Simulation summary

AuNi8CuSn2 (P3m1) by HSE06 -> calculated band gap 0.0 eV
C7H4Br2O (P21/m) by RS-DDH -> calculated band gap 3.6 eV